r2SCAN meta-GGA gives Nb2Fe3Zn in P63/mmc a density of states at the Fermi level of 0.84 per eV per atom. r2SCAN meta-GGA predicts that Al8Mn4Y in No. 139 has a density of states at the Fermi level of 0.30 per eV per atom.